LDA gives BiMnS<sub>3</sub> (C2/m, No. 12) ((010) plane strained biaxially by +1.5%) a net moment of 0.00 μB/atom.